Computed values

- clean (111) surface of rhodium, band of the C-H stretch of CH3 bonded to two Rh (the higher in wavenumber of 2 such; one mode per cell) at the reacting site after the step OMe* → O* + CH3* (earlier: OMe is adsorbed alone), 1.0 nm² cell: DFT (PBEsol) (remark: such values missed their lab check in r2SCAN+rVV10; the product may have lower forms) harmonic wavenumber 2924 cm-1
- boron atom adsorbed on the Ni/Si termination of NiSi(010), axes b < a < c, 1.7 B atoms/nm², most stable site: RPBE on rescaled rev-vdW-DF2 geometries (remark: the same calculation in rev-vdW-DF2 missed its lab check on pure metals) adsorption energy (B taken from gaseous BH3 minus 3/2 H2, negative if exothermic) -0.24 eV
- clean (110) surface of molybdenum, band of the Si-H stretch of SiH bonded to four Mo (one mode per cell) at the reacting site after the step SiH2* → SiH* + H* (earlier: SiH4 dissociates at its bond to H, then the fragment gives H to the face), 1.1 nm² cell: rev-vdW-DF2 (remark: not checked against measurements; the product may have lower forms) infrared intensity (per cell, field normal to the surface) 35 km/mol
- amorphous phase of In-Ga-Zn-O with 2:1:3 cation stoichiometry, O atom (bonded to 1 In, 1 Ga and 2 Zn; 2.50 Å from the defect) at an O vacancy holding two H (charge +2; as one H on metal and a hydroxyl; the missing O was bonded to 3 In and 1 Zn; nearest metals In at 2.1 Å, In at 2.1 Å, Zn at 2.5 Å, In at 2.6 Å and Zn at 3.2 Å): DFT (r2SCAN) (remark: not checked against measurements; a learned potential made the glass; without the cell's charged background, about 0.2 eV higher per unit of positive charge; with the core hole its sign may differ) initial-state O 1s binding-energy shift (relative to its element's mean in the defect-free film) 0.22 eV, initial-state O 1s binding-energy shift (relative to the same atom without the defect) 0.11 eV
- clean silicon (111) surface with its 2×2 adatom–rest-atom reconstruction, Cl atom (bonded to Hf; Cl-Hf 2.30 Å) of intact adsorbed HfCl4, coverage 0.65 per nm²: r2SCAN ΔSCF on r2SCAN+rVV10 geometries (remark: its lab check passed, but had no case like this; the real surface's full reconstruction is left out; partly dissociated, with a bond stretched by over 18%; at best metastable, as a reacted form is lower) core-level Cl 2p3/2 binding energy (from the vacuum level of the adsorbate-free surface, calibrated to one measured line) 204.13 eV
- reaction Al(N(CH3)2)(C2H5)2* → Al(N(CH3)2)(C2H5)* + C2H5* on D023-ZrAl3(110): non-spin-polarized r2SCAN+rVV10//rev-vdW-DF2 (remark: the same calculation in rev-vdW-DF2 missed its lab check; these minima needn't be the lowest) forward barrier from the local minimum just before the transition state 0.253 eV, reverse barrier from the local minimum just after the transition state 0.241 eV
- oxidative addition (OA) saddle point of the gas-phase reaction IrCl3 + Si2H6 → Ir(SiH3)2Cl3, triplet path: ωB97X-D3(BJ) Si-Si distance (breaking bond) 2.57 Å, Si-Si Mayer bond order (breaking bond) 0.54, Ir-Si distance (shorter forming bond) 2.35 Å, Ir-Si Mayer bond order (shorter forming bond) 0.63, Ir-Si distance (longer forming bond) 2.42 Å, Ir-Si Mayer bond order (longer forming bond) 0.68
- Si₂Ge≡Ge• centre near the SiO2/relaxed Si0.25Ge0.75(001) interface, 0.9 Å into the Si0.25Ge0.75 from interface 1, total charge 0, reaction: Ge• + HF → Ge-F + H: HSE06 + transition-state theory with a kT/h prefactor (remark: one path at one site in one model; the released atom ends up bonded, not free; an end point may not be fully relaxed; not checked against measurements) log10 of the zero-point-corrected forward rate per second (at 125 °C) -1.3, log10 of the zero-point-corrected forward rate per second (at 400 °C) 4.7
- tetragonal TiSrO3 (space group I4/mcm), silver atom occupying a titanium lattice site, charge -3: DFT (r2SCAN) (remark: such values missed their lab check) initial-state O 1s binding-energy shift from the perfect crystal (mean over 6 atoms 2.2 Å from the defect's centre) -0.22 eV
- gaseous AlH2(OH2), name: aquadihydridoaluminium: binary-encounter-Bethe (BEB) theory on Hartree-Fock orbitals with an ωB97M-V threshold (remark: this method missed its lab check) peak total electron-impact ionization cross section 7.07 Å²
- Nb (space group Im-3m), interstitial fluorine diffusion, at the highest saddle for diffusion in three dimensions, F next to 4 Nb: DFT (r2SCAN) shortest F-Nb distance 2.14 Å, distance of F from the nearest ideal Nb site 1.86 Å, length of F's hop 1.66 Å
- 4H-SiC, complex of a vanadium atom occupying a silicon lattice site and a hydrogen interstitial defect, 4H polytype, charge -2, spin 1, on the quasi-cubic site of Si, about Cs symmetry, nucleus: Si with 4 C at 1.82 to 1.91 Å, 3.08 Å from the atom with the most spin, mean of 2 alike: PBEsol on HSE06 geometries (remark: the isotropic part lacks core polarization) isotropic ²⁹Si hyperfine coupling a -18.9 MHz, axial ²⁹Si hyperfine coupling b (A∥ = a + 2b) -0.58 MHz